Relaxed structures from a DFT study of interstitial Na at the I2 stacking fault on (0001) in CdSe (P63mc)

They can include metastable forms, forms that only their symmetry keeps from distorting, and reference structures, such as a clean host or a free molecule. Many lattices were held, and may come from another functional. Learned potentials proposed many of the starting structures, and made any amorphous part.

A periodic cell with the fault and a point defect at one site (96 Cd, 1 Na and 96 Se atoms, charge +1), relaxed in r2SCAN:
193
Lattice="13.0401 -7.5287 0 0 15.0574 0 -2.1733 -1.2548 28.355" pbc="T T T"
Cd 6.519 3.762 0.002
Se 6.519 -3.764 2.656
Se 10.866 -3.766 2.655
Se -0.002 -0.002 2.655
Se 4.345 -0.003 2.66
Se 8.693 -0.003 2.659
Se 2.171 3.763 2.66
Se 6.519 3.763 2.671
Se 10.867 3.763 2.658
Se 0 7.526 2.655
Se 4.345 7.529 2.659
Se 8.693 7.529 2.659
Se 2.172 11.292 2.655
Cd 10.868 -6.274 3.523
Cd 4.345 -2.514 3.524
Cd 8.693 -2.513 3.524
Cd 6.52 1.248 3.524
Cd 2.171 1.252 3.521
Cd 10.868 1.252 3.521
Cd -0.004 5.018 3.524
Cd 4.341 5.021 3.524
Cd 8.697 5.02 3.523
Cd 2.17 8.784 3.523
Cd 6.519 8.785 3.52
Cd 0.001 12.547 3.523
Se 10.871 -6.271 6.193
Se 4.345 -2.516 6.194
Se 8.692 -2.516 6.194
Se 6.519 1.239 6.201
Se 2.167 1.251 6.192
Se 10.87 1.251 6.191
Se -0.006 5.021 6.194
Se 4.333 5.026 6.201
Se 8.706 5.027 6.2
Se 2.167 8.786 6.193
Se 6.518 8.788 6.191
Se 0.005 12.55 6.193
Cd 6.52 3.764 6.976
Cd 6.518 -3.762 7.066
Cd 10.865 -3.765 7.067
Cd -0.004 -0.002 7.068
Cd 4.333 -0.009 7.052
Cd 8.704 -0.01 7.052
Cd 2.159 3.757 7.053
Cd 10.88 3.757 7.051
Cd 0.001 7.526 7.067
Cd 4.344 7.543 7.052
Cd 8.694 7.544 7.051
Cd 2.172 11.292 7.067
Se 6.522 -3.757 9.738
Se 10.869 -3.762 9.738
Se -0.002 0 9.739
Se 4.321 -0.017 9.729
Se 8.723 -0.017 9.728
Se 2.145 3.752 9.729
Se 6.525 3.768 9.694
Se 10.902 3.751 9.727
Se 0.006 7.529 9.738
Se 4.346 7.565 9.728
Se 8.698 7.567 9.727
Se 2.176 11.295 9.737
Cd 6.522 1.159 10.543
Cd 4.264 5.071 10.544
Cd 8.787 5.074 10.543
Cd 10.883 -6.261 10.62
Cd 4.348 -2.524 10.62
Cd 8.697 -2.525 10.62
Cd 10.879 1.25 10.62
Cd 2.164 1.251 10.621
Cd -0.013 5.029 10.62
Cd 2.161 8.796 10.619
Cd 6.521 8.799 10.62
Cd 0.019 12.557 10.62
Na 6.534 3.772 12.395
Se 10.863 -6.264 13.284
Se 4.343 -2.502 13.284
Se 8.706 -2.503 13.283
Se 2.145 1.239 13.283
Se 6.527 1.222 13.299
Se 10.903 1.238 13.282
Se 0.004 5.013 13.284
Se 4.321 5.042 13.299
Se 8.736 5.044 13.301
Se 2.185 8.791 13.283
Se 6.523 8.824 13.282
Se 0.006 12.541 13.284
Cd 8.706 -5.002 14.191
Cd 2.171 -1.267 14.191
Cd 6.525 -1.325 14.211
Cd 10.878 -1.267 14.19
Cd -0.012 2.515 14.191
Cd 4.265 2.463 14.247
Cd 2.115 6.314 14.211
Cd 10.941 6.317 14.213
Cd 0.02 10.041 14.191
Cd 4.341 10.055 14.19
Cd 8.789 2.464 14.251
Cd 6.528 6.38 14.251
Se 8.692 -5.015 16.842
Se 2.168 -1.257 16.842
Se 10.871 -1.258 16.842
Se -0.004 2.507 16.842
Se 0.004 10.034 16.842
Se 4.347 10.043 16.842
Se 6.52 -1.252 16.852
Se 4.341 2.506 16.873
Se 8.699 2.506 16.876
Se 2.176 6.272 16.852
Se 6.52 6.279 16.875
Se 10.864 6.273 16.854
Cd 6.519 -3.765 17.743
Cd 10.866 -3.765 17.74
Cd 0.001 0.001 17.744
Cd 4.338 -0.016 17.749
Cd 8.702 -0.017 17.75
Cd 2.156 3.764 17.749
Cd 6.519 3.763 17.748
Cd -0.001 7.528 17.743
Cd 4.337 7.544 17.75
Cd 2.173 11.292 17.74
Cd 10.884 3.764 17.75
Cd 8.702 7.544 17.75
Se 6.519 -3.766 20.394
Se 10.866 -3.766 20.393
Se 0.001 0 20.395
Se 4.346 -0.003 20.398
Se 8.693 -0.004 20.399
Se 2.171 3.764 20.399
Se 6.519 3.763 20.397
Se 10.868 3.764 20.4
Se -0.001 7.528 20.394
Se 4.344 7.528 20.399
Se 8.694 7.528 20.4
Se 2.173 11.292 20.393
Cd 8.693 -5.018 21.281
Cd 2.172 -1.258 21.282
Cd 6.519 -1.259 21.283
Cd 10.868 -1.258 21.281
Cd -0.003 2.508 21.282
Cd 4.344 2.507 21.281
Cd 8.694 2.507 21.281
Cd 2.17 6.274 21.283
Cd 6.519 6.274 21.281
Cd 10.869 6.275 21.283
Cd 0.002 10.036 21.281
Cd 4.345 10.039 21.281
Se 8.691 -5.021 23.937
Se 2.171 -1.257 23.938
Se 6.517 -1.257 23.938
Se 10.865 -1.258 23.937
Se -0.002 2.507 23.938
Se 4.345 2.507 23.936
Se 8.69 2.507 23.937
Se 2.171 6.27 23.938
Se 6.518 6.27 23.937
Se 10.865 6.272 23.938
Se -0.002 10.035 23.937
Se 4.345 10.036 23.937
Cd 6.518 -3.767 24.815
Cd 10.865 -3.767 24.814
Cd -0.002 -0.003 24.817
Cd 4.344 -0.002 24.817
Cd 8.692 -0.003 24.814
Cd 2.172 3.76 24.817
Cd 6.517 3.761 24.817
Cd 10.865 3.761 24.813
Cd -0.002 7.526 24.815
Cd 4.345 7.526 24.814
Cd 8.691 7.526 24.813
Cd 2.171 11.29 24.814
Se 6.518 -3.767 27.476
Se 10.866 -3.768 27.475
Se -0.001 -0.002 27.478
Se 4.345 -0.001 27.479
Se 8.692 -0.002 27.475
Se 2.174 3.761 27.479
Se 6.517 3.761 27.479
Se 10.865 3.761 27.474
Se -0.001 7.526 27.476
Se 4.346 7.525 27.475
Se 8.692 7.526 27.474
Se 2.172 11.291 27.475
Cd 8.692 -5.022 28.345
Cd 2.173 -1.258 28.348
Cd 6.519 -1.258 28.347
Cd 10.865 -1.258 28.345
Cd -0.001 2.507 28.348
Cd 8.692 2.507 28.347
Cd 2.172 6.271 28.347
Cd 6.52 6.271 28.347
Cd 10.865 6.271 28.345
Cd -0.002 10.036 28.345
Cd 4.345 10.035 28.345

A periodic cell with the fault and a point defect at one site (96 Cd, 1 Na and 96 Se atoms, charge +1), relaxed in r2SCAN:
193
Lattice="13.0401 -7.5287 0 0 15.0574 0 -2.1733 -1.2548 28.355" pbc="T T T"
Cd 10.803 -3.761 0.002
Cd 0.031 0.016 -0.003
Cd 13.005 0.053 0.002
Cd 10.932 3.768 0.003
Cd 8.731 7.58 0.003
Cd 2.146 11.234 0.002
Cd 6.55 11.234 0.002
Na 4.337 2.502 1.169
Se 4.345 0 2.625
Se 2.174 3.761 2.625
Se 6.513 3.76 2.625
Se 6.525 -3.759 2.657
Se 10.869 -3.774 2.658
Se -0.019 -0.012 2.658
Se 8.71 -0.012 2.658
Se 10.863 3.756 2.658
Se 0.008 7.529 2.657
Se 4.346 7.548 2.657
Se 8.684 7.528 2.658
Se 2.167 11.298 2.658
Cd 10.856 -6.28 3.561
Cd 4.346 -2.536 3.558
Cd 8.702 -2.518 3.56
Cd 2.124 1.225 3.584
Cd 6.566 1.224 3.582
Cd 10.876 1.249 3.56
Cd -0.023 5.031 3.558
Cd 8.711 5.029 3.556
Cd 4.344 5.073 3.582
Cd 2.171 8.793 3.56
Cd 6.521 8.793 3.56
Cd -0.01 12.54 3.561
Se 10.864 -6.276 6.212
Se 4.345 -2.509 6.204
Se 8.691 -2.511 6.212
Se 2.171 1.254 6.219
Se 6.517 1.254 6.217
Se 10.864 1.254 6.211
Se -0.001 5.018 6.204
Se 4.343 5.018 6.217
Se 8.688 5.017 6.203
Se 2.171 8.783 6.212
Se 6.518 8.783 6.211
Se -0.003 12.546 6.212
Cd 6.519 -3.766 7.102
Cd 10.864 -3.766 7.101
Cd -0.009 -0.005 7.106
Cd 4.344 -0.007 7.107
Cd 8.697 -0.004 7.106
Cd 2.166 3.767 7.107
Cd 6.521 3.766 7.106
Cd 10.864 3.763 7.101
Cd -0.002 7.529 7.102
Cd 4.344 7.536 7.106
Cd 8.69 7.528 7.101
Cd 2.17 11.292 7.101
Se 6.516 -3.764 9.756
Se 10.864 -3.764 9.754
Se -0.003 0 9.759
Se 4.343 -0.001 9.758
Se 8.69 0.001 9.758
Se 2.17 3.764 9.758
Se 6.518 3.765 9.756
Se 10.863 3.764 9.755
Se -0.003 7.528 9.756
Se 4.344 7.528 9.758
Se 8.69 7.528 9.755
Se 2.171 11.293 9.755
Cd 10.863 -6.273 10.638
Cd 4.343 -2.512 10.641
Cd 8.69 -2.51 10.638
Cd 2.17 1.254 10.642
Cd 6.517 1.255 10.64
Cd 10.864 1.255 10.64
Cd -0.005 5.02 10.641
Cd 4.344 5.019 10.64
Cd 8.691 5.02 10.641
Cd 2.17 8.783 10.638
Cd 6.518 8.784 10.64
Cd -0.003 12.546 10.638
Se 10.864 -6.273 13.294
Se 4.342 -2.511 13.297
Se 8.689 -2.51 13.295
Se 2.17 1.254 13.299
Se 6.517 1.257 13.296
Se 10.865 1.254 13.297
Se -0.004 5.017 13.297
Se 4.346 5.017 13.296
Se 8.692 5.019 13.297
Se 2.17 8.781 13.295
Se 6.517 8.783 13.297
Se -0.001 12.546 13.295
Cd 8.691 -5.018 14.175
Cd 2.17 -1.256 14.178
Cd 6.515 -1.254 14.171
Cd 10.862 -1.256 14.175
Cd -0.003 2.509 14.178
Cd 4.343 2.509 14.178
Cd 8.692 2.51 14.175
Cd 2.171 6.271 14.171
Cd 6.518 6.274 14.175
Cd 10.867 6.275 14.17
Cd -0.001 10.037 14.175
Cd 4.343 10.036 14.175
Se 8.693 -5.018 16.837
Se 2.172 -1.255 16.84
Se 6.513 -1.252 16.832
Se 10.864 -1.258 16.837
Se -0.001 2.508 16.84
Se 4.344 2.508 16.841
Se 8.691 2.511 16.837
Se 2.172 6.267 16.833
Se 6.519 6.271 16.837
Se 10.87 6.277 16.832
Se 0 10.038 16.837
Se 4.343 10.038 16.837
Cd 6.518 -3.761 17.705
Cd 10.867 -3.766 17.718
Cd 0 0 17.72
Cd 4.343 0 17.72
Cd 8.689 -0.002 17.705
Cd 2.171 3.761 17.72
Cd 6.516 3.762 17.718
Cd 10.866 3.768 17.705
Cd 0.001 7.526 17.705
Cd 4.343 7.526 17.706
Cd 8.695 7.527 17.705
Cd 2.172 11.295 17.719
Se 6.519 -3.754 20.372
Se 10.873 -3.767 20.388
Se 0.007 0.003 20.39
Se 4.344 0.003 20.39
Se 8.685 -0.002 20.373
Se 2.175 3.759 20.391
Se 6.517 3.762 20.388
Se 10.871 3.775 20.373
Se 0.009 7.522 20.373
Se 4.342 7.521 20.373
Se 8.705 7.526 20.373
Se 2.175 11.299 20.388
Cd 8.687 -5.02 21.23
Cd 10.865 -1.247 21.229
Cd 8.704 2.51 21.23
Cd 6.526 6.281 21.23
Cd -0.003 10.032 21.23
Cd 4.353 10.032 21.229
Cd 2.175 -1.251 21.269
Cd 6.515 -1.25 21.261
Cd 0.005 2.508 21.269
Cd 4.345 2.508 21.268
Cd 2.175 6.266 21.262
Cd 10.876 6.279 21.263
Se 8.676 -5.023 23.9
Se 2.176 -1.251 23.949
Se 6.508 -1.246 23.937
Se 10.864 -1.236 23.9
Se 0.005 2.507 23.949
Se 4.347 2.508 23.949
Se 8.715 2.506 23.9
Se 2.177 6.257 23.938
Se 6.529 6.291 23.901
Se 10.883 6.282 23.938
Se -0.01 10.023 23.901
Se 4.363 10.023 23.9
Cd 10.847 -3.752 24.712
Cd 6.544 3.776 24.715
Cd 2.176 11.268 24.712
Cd 6.516 -3.761 24.787
Cd 0.006 0.002 24.834
Cd 4.345 0.002 24.834
Cd 8.692 0.004 24.787
Cd 2.176 3.759 24.833
Cd 10.875 3.766 24.788
Cd 0.003 7.521 24.787
Cd 4.351 7.523 24.787
Cd 8.701 7.533 24.787
Se 10.727 -3.684 27.394
Se 6.658 3.842 27.397
Se 2.175 11.129 27.394
Se 6.483 -3.745 27.458
Se 0.061 0.034 27.527
Se 4.288 0.032 27.527
Se 8.658 0.022 27.458
Se 2.174 3.695 27.527
Se 10.906 3.783 27.459
Se 0 7.484 27.458
Se 4.35 7.484 27.459
Se 8.732 7.55 27.459
Cd 2.176 -1.507 28.26
Cd -0.216 2.635 28.26
Cd 4.56 2.631 28.263
Cd 6.493 -1.239 28.352
Cd 2.175 6.24 28.352

A periodic cell with the fault and a point defect at one site (96 Cd, 1 Na and 96 Se atoms, charge +1), relaxed in r2SCAN:
193
Lattice="13.0401 -7.5287 0 0 15.0574 0 -2.1733 -1.2548 28.355" pbc="T T T"
Cd 4.319 0.015 -0.001
Cd 8.658 0.052 0.004
Cd 10.841 3.705 0.005
Cd 6.585 3.768 0.005
Cd 0.001 7.493 0
Cd 8.723 7.544 -0.001
Cd 4.384 7.581 0.005
Cd 2.202 11.234 0.004
Cd 6.457 11.296 0.004
Na 0.002 2.509 1.188
Se 10.868 -3.768 2.63
Se 0 0 2.631
Se 2.171 3.761 2.632
Se 6.523 -3.774 2.659
Se 4.364 -0.013 2.66
Se 8.701 0 2.66
Se 6.516 3.755 2.66
Se 10.861 3.768 2.661
Se 0 7.547 2.661
Se 4.338 7.528 2.66
Se 8.674 7.516 2.66
Se 2.178 11.297 2.659
Cd 10.816 -6.305 3.587
Cd 4.355 -2.519 3.562
Cd 8.671 -2.498 3.56
Cd 2.222 1.224 3.588
Cd 6.529 1.249 3.563
Cd 10.864 1.263 3.563
Cd 4.369 5.03 3.562
Cd 8.684 5.01 3.563
Cd -0.001 5.073 3.588
Cd 2.174 8.792 3.563
Cd 6.509 8.778 3.563
Cd 0 12.52 3.561
Se 10.864 -6.275 6.222
Se 4.344 -2.512 6.214
Se 8.693 -2.512 6.207
Se 2.17 1.253 6.223
Se 6.518 1.253 6.214
Se 10.864 1.253 6.214
Se -0.003 5.016 6.223
Se 4.343 5.017 6.208
Se 8.691 5.017 6.214
Se 2.17 8.782 6.215
Se 6.517 8.781 6.214
Se -0.002 12.549 6.208
Cd 6.517 -3.767 7.103
Cd 10.859 -3.763 7.111
Cd -0.003 -0.007 7.112
Cd 4.351 -0.006 7.109
Cd 8.691 -0.001 7.105
Cd 2.176 3.766 7.111
Cd 6.518 3.762 7.105
Cd 10.863 3.762 7.103
Cd -0.002 7.534 7.11
Cd 4.343 7.529 7.105
Cd 8.684 7.523 7.109
Cd 2.171 11.292 7.105
Se 6.517 -3.764 9.757
Se 10.863 -3.765 9.762
Se -0.003 0 9.762
Se 4.343 0 9.761
Se 8.69 -0.001 9.758
Se 2.171 3.765 9.761
Se 6.517 3.764 9.759
Se 10.865 3.764 9.757
Se -0.003 7.528 9.762
Se 4.343 7.528 9.759
Se 8.69 7.529 9.761
Se 2.169 11.293 9.758
Cd 10.862 -6.275 10.646
Cd 4.343 -2.511 10.641
Cd 8.688 -2.509 10.644
Cd 2.171 1.255 10.644
Cd 6.518 1.255 10.643
Cd 10.863 1.255 10.641
Cd -0.003 5.019 10.644
Cd 4.345 5.02 10.644
Cd 8.691 5.018 10.64
Cd 2.171 8.784 10.643
Cd 6.516 8.784 10.64
Cd -0.004 12.546 10.644
Se 10.863 -6.272 13.302
Se 4.342 -2.507 13.298
Se 8.688 -2.509 13.3
Se 2.17 1.259 13.3
Se 6.518 1.257 13.3
Se 10.864 1.255 13.298
Se -0.002 5.019 13.3
Se 4.345 5.022 13.3
Se 8.692 5.02 13.297
Se 2.17 8.786 13.3
Se 6.517 8.788 13.297
Se -0.005 12.55 13.3
Cd 8.689 -5.018 14.181
Cd 2.168 -1.252 14.175
Cd 6.515 -1.253 14.178
Cd 10.863 -1.255 14.174
Cd -0.004 2.511 14.182
Cd 4.344 2.512 14.178
Cd 8.692 2.511 14.178
Cd 2.171 6.276 14.178
Cd 6.52 6.278 14.173
Cd 10.863 6.276 14.181
Cd -0.005 10.04 14.178
Cd 4.344 10.042 14.178
Se 8.693 -5.018 16.843
Se 6.517 -1.255 16.84
Se 10.865 -1.258 16.835
Se 2.166 -1.25 16.836
Se -0.003 2.511 16.844
Se 4.344 2.513 16.84
Se 8.694 2.512 16.84
Se 2.173 6.274 16.84
Se 6.524 6.28 16.835
Se 10.865 6.277 16.843
Se -0.005 10.041 16.84
Se 4.346 10.042 16.84
Cd 6.521 -3.763 17.721
Cd 10.865 -3.764 17.723
Cd -0.003 0.003 17.724
Cd 4.342 0.001 17.708
Cd 8.694 -0.001 17.708
Cd 2.17 3.765 17.72
Cd 6.52 3.77 17.707
Cd 10.865 3.77 17.722
Cd -0.003 7.529 17.707
Cd 4.349 7.53 17.708
Cd 8.694 7.532 17.724
Cd 2.171 11.298 17.708
Se 6.526 -3.765 20.39
Se 10.867 -3.768 20.393
Se -0.004 0.005 20.394
Se 4.337 -0.001 20.376
Se 8.702 -0.006 20.376
Se 2.169 3.764 20.39
Se 6.523 3.776 20.375
Se 10.867 3.772 20.391
Se -0.007 7.524 20.375
Se 4.358 7.528 20.375
Se 8.699 7.534 20.394
Se 2.171 11.305 20.376
Cd 6.517 -1.246 21.232
Cd 4.356 2.511 21.232
Cd 8.689 2.505 21.232
Cd 2.177 6.284 21.232
Cd 0.005 10.034 21.233
Cd 4.34 10.039 21.232
Cd 8.697 -5.019 21.272
Cd 10.868 -1.261 21.265
Cd 2.167 -1.249 21.265
Cd -0.002 2.51 21.271
Cd 6.528 6.279 21.265
Cd 10.867 6.28 21.272
Se 10.869 -1.272 23.941
Se 2.16 -1.246 23.94
Se 6.515 -1.235 23.903
Se 4.368 2.508 23.903
Se 8.683 2.494 23.903
Se 2.182 6.293 23.903
Se 6.537 6.282 23.941
Se 0.014 10.024 23.903
Se 4.33 10.036 23.902
Se 8.699 -5.02 23.952
Se -0.002 2.508 23.952
Se 10.869 6.278 23.952
Cd 6.501 -3.75 24.716
Cd 10.869 3.74 24.716
Cd 2.196 3.777 24.716
Cd 10.869 -3.769 24.838
Cd -0.002 0.003 24.838
Cd 4.343 0.006 24.789
Cd 8.695 -0.007 24.79
Cd 6.529 3.766 24.79
Cd 0.003 7.522 24.79
Cd 4.354 7.533 24.789
Cd 8.699 7.532 24.836
Cd 2.17 11.296 24.789
Se 6.384 -3.686 27.398
Se 10.868 3.605 27.398
Se 2.313 3.843 27.398
Se 10.869 -3.835 27.532
Se -0.059 0.033 27.531
Se 4.311 0.022 27.461
Se 8.693 -0.045 27.462
Se 6.56 3.783 27.461
Se 0.002 7.484 27.461
Se 4.384 7.55 27.46
Se 8.754 7.562 27.53
Se 2.137 11.312 27.461
Cd 8.481 -4.897 28.265
Cd 0.216 2.631 28.266
Cd 10.867 6.026 28.266

A periodic cell with the fault and a point defect at one site (96 Cd, 1 Na and 96 Se atoms, charge +1), relaxed in r2SCAN:
193
Lattice="13.0401 -7.5287 0 0 15.0574 0 -2.1733 -1.2548 28.355" pbc="T T T"
Cd 10.861 -3.765 0.008
Cd 4.341 0 0.009
Cd 8.687 0 0.005
Cd 13.034 -0.001 0.008
Cd 2.167 3.764 0.009
Cd 6.514 3.764 0.007
Cd 10.861 3.764 0.007
Cd 4.341 7.528 0.005
Cd 8.688 7.528 0.007
Cd 13.034 7.528 0.01
Cd 2.168 11.293 0.008
Cd 6.514 11.293 0.008
Se 6.515 -3.765 2.668
Se 10.862 -3.766 2.668
Se -0.004 0 2.671
Se 4.341 -0.001 2.67
Se 8.688 -0.001 2.666
Se 2.168 3.762 2.67
Se 6.514 3.763 2.667
Se 10.862 3.764 2.668
Se -0.005 7.527 2.668
Se 4.342 7.527 2.666
Se 8.688 7.527 2.668
Se 2.168 11.293 2.669
Cd 10.861 -6.275 3.54
Cd 4.342 -2.511 3.54
Cd 8.689 -2.51 3.538
Cd 2.169 1.254 3.546
Cd 6.516 1.254 3.54
Cd 10.862 1.254 3.537
Cd -0.005 5.018 3.54
Cd 4.342 5.018 3.54
Cd 8.688 5.018 3.538
Cd 2.169 8.783 3.538
Cd 6.515 8.782 3.537
Cd -0.005 12.547 3.54
Se 10.862 -6.275 6.207
Se 4.345 -2.513 6.207
Se 8.691 -2.511 6.204
Se 2.171 1.253 6.215
Se 6.52 1.254 6.206
Se 10.864 1.253 6.203
Se -0.004 5.019 6.206
Se 4.346 5.019 6.206
Se 8.69 5.017 6.204
Se 2.171 8.783 6.203
Se 6.517 8.782 6.203
Se -0.003 12.544 6.207
Cd 6.52 -3.767 7.071
Cd 10.863 -3.765 7.072
Cd -0.007 -0.004 7.069
Cd 4.349 -0.004 7.069
Cd 8.693 -0.003 7.071
Cd 2.171 3.768 7.069
Cd 6.518 3.763 7.073
Cd 10.862 3.761 7.071
Cd -0.002 7.53 7.071
Cd 4.344 7.53 7.071
Cd 8.688 7.526 7.071
Cd 2.171 11.29 7.072
Se 6.53 -3.767 9.741
Se 10.869 -3.763 9.744
Se -0.009 -0.007 9.744
Se 4.361 -0.006 9.745
Se 8.702 -0.003 9.741
Se 2.176 3.777 9.745
Se 6.524 3.765 9.745
Se 10.864 3.761 9.741
Se 0.004 7.536 9.741
Se 4.35 7.535 9.741
Se 8.691 7.525 9.741
Se 2.177 11.293 9.744
Cd 2.176 1.255 10.522
Cd 10.857 -6.272 10.597
Cd 4.355 -2.521 10.597
Cd 8.697 -2.509 10.611
Cd 6.535 1.257 10.598
Cd 10.87 1.255 10.611
Cd -0.004 5.03 10.597
Cd 4.357 5.029 10.598
Cd 8.697 5.019 10.611
Cd 2.177 8.784 10.611
Cd 6.523 8.784 10.611
Cd -0.001 12.536 10.597
Se 2.174 1.253 13.241
Se 10.84 -6.287 13.272
Se 4.38 -2.529 13.272
Se 8.701 -2.51 13.281
Se 6.554 1.243 13.273
Se 10.871 1.256 13.28
Se 8.695 5.018 13.281
Se 0.001 5.054 13.272
Se 4.355 5.052 13.273
Se 2.179 8.788 13.281
Se 6.525 8.784 13.28
Se -0.023 12.528 13.272
Cd 2.178 -1.358 14.094
Cd -0.085 2.562 14.094
Cd 4.434 2.558 14.093
Cd 8.681 -5.01 14.166
Cd 6.536 -1.259 14.165
Cd 10.856 -1.243 14.166
Cd 8.714 2.518 14.167
Cd 2.179 6.287 14.165
Cd 6.54 6.285 14.167
Cd 10.86 6.268 14.165
Cd 0.004 10.02 14.166
Cd 4.354 10.021 14.166
Na 2.168 1.249 15.942
Se 8.694 -5.028 16.829
Se 2.175 -1.296 16.849
Se 6.555 -1.272 16.828
Se 10.877 -1.247 16.829
Se -0.033 2.529 16.849
Se 4.379 2.527 16.847
Se 8.699 2.501 16.83
Se 2.178 6.31 16.828
Se 6.517 6.28 16.83
Se 10.839 6.255 16.828
Se -0.006 10.041 16.829
Se 4.36 10.041 16.829
Cd 6.531 -3.777 17.74
Cd 8.712 0.001 17.741
Cd 10.863 3.751 17.74
Cd -0.004 7.541 17.74
Cd 4.359 7.541 17.74
Cd 8.682 7.529 17.74
Cd 10.802 -3.725 17.759
Cd -0.085 -0.052 17.802
Cd 4.436 -0.051 17.799
Cd 6.587 3.801 17.757
Cd 2.174 3.865 17.799
Cd 2.177 11.213 17.759
Se 6.522 -3.764 20.393
Se 10.863 -3.76 20.401
Se -0.003 -0.002 20.427
Se 4.352 -0.002 20.425
Se 8.696 0.001 20.393
Se 2.175 3.77 20.425
Se 6.526 3.767 20.399
Se 10.869 3.764 20.393
Se 0.002 7.53 20.392
Se 4.349 7.53 20.393
Se 8.695 7.53 20.393
Se 2.175 11.288 20.401
Cd 8.689 -5.022 21.29
Cd 2.175 -1.267 21.297
Cd 6.538 -1.263 21.3
Cd 10.869 -1.247 21.29
Cd -0.01 2.517 21.297
Cd 4.359 2.517 21.297
Cd 8.701 2.507 21.29
Cd 2.175 6.293 21.3
Cd 6.522 6.281 21.29
Cd 10.851 6.265 21.301
Cd -0.004 10.035 21.29
Cd 4.355 10.036 21.29
Se 8.69 -5.021 23.942
Se 2.169 -1.257 23.946
Se 6.519 -1.257 23.948
Se 10.864 -1.255 23.942
Se -0.005 2.509 23.946
Se 4.344 2.509 23.946
Se 8.69 2.508 23.942
Se 2.17 6.276 23.949
Se 6.515 6.273 23.941
Se 10.861 6.272 23.949
Se -0.005 10.038 23.942
Se 4.344 10.039 23.942
Cd 6.517 -3.768 24.83
Cd 10.861 -3.764 24.829
Cd -0.005 -0.002 24.83
Cd 4.344 -0.002 24.828
Cd 8.692 0 24.829
Cd 2.169 3.765 24.828
Cd 6.519 3.765 24.829
Cd 10.862 3.761 24.83
Cd -0.006 7.53 24.83
Cd 4.345 7.531 24.829
Cd 8.687 7.528 24.83
Cd 2.169 11.29 24.829
Se 6.514 -3.766 27.485
Se 10.861 -3.765 27.484
Se -0.006 -0.001 27.486
Se 4.34 -0.001 27.484
Se 8.688 0 27.484
Se 2.167 3.763 27.484
Se 6.514 3.764 27.484
Se 10.861 3.764 27.485
Se -0.007 7.529 27.486
Se 4.341 7.529 27.484
Se 8.688 7.528 27.485
Se 2.167 11.293 27.484
